Cu2GeTe3 (copper germanium telluride) (Cm) by DFT-HSE06 -> average DOS within approximately ±0.4 eV of the Fermi level 0.100 states/eV per atom
ScPt5Si (P4/mmm) by DFT-PBEsol -> volume 15 A^3/atom
Al (aluminum) (I4/mmm), Sb at a substitutional site (Sb_Al), 1 in 36 by DFT-r2SCAN -> a-axis lattice constant 2.846 angstrom, c-axis lattice parameter 4.012 angstrom, mean dopant–neighbour distance over the 12 closest atoms 2.930 angstrom, atomic volume change ΔΩ/Ω_0 2.097 %
MnFe3PtNi3 (P4mm), (110) facet, 3.7 Å film by DFT-HSE06 (remark: doubtful) -> DOS spin polarization near E_F -7.47 %
La2AsSe (P4/mmm), (110) facet, 9.1 Å film by DFT-r2SCAN -> specific surface energy 0.6 J m-2
IrPt3 (Pm-3m), Ni substituting for Ir, 1 in 8 by DFT-PBEsol -> average DOS within approximately ±0.4 eV of the Fermi level 1.441 states/eV per atom
Sb4Te3 (C2/m), Sn substituting for Sb (site 4 of 4), 1 in 24 by PET-OMat-S+D3(BJ) (machine-learned potential) -> substitution energy E_sub -0.6 eV
SrCrNiP2 (I-4m2) by DFT-r2SCAN -> a-axis lattice constant 3.811 angstrom, c-axis lattice parameter 11.87 angstrom
La4RuIr (Cmmm), (100) facet, 9.4 Å film by DFT-HSE06 -> work function 2.6 eV
WMo2S4Te2 (Cm) by PET-OMat-S+D3(BJ) (machine-learned potential) -> min. optical phonon freq. at Γ (imag. as negative) 101.3 1/cm
MoSi7C8 (I-4m2), neutral C on the Si site (C_Si) (site 2 of 2), 32-atom cell by DFT-PBEsol (remark: doubtful) -> average DOS within approximately ±0.4 eV of the Fermi level 0.216 states/eV per atom, net spin magnetization integrated over the cell 0.027 μB, maximum local spin moment 0.686 μB
AgIn2Sn2 (I4mm) by PET-OMat-S (machine-learned potential) -> min. optical phonon freq. at Γ (imag. as negative) 12.29 1/cm